## InGa$_{3}$P$_{3}$Sb (P3m1)
SevenNet-0 (machine-learned potential) results
remark: without LO-TO splitting
highest-frequency Γ mode without LO–TO splitting: 333 cm-1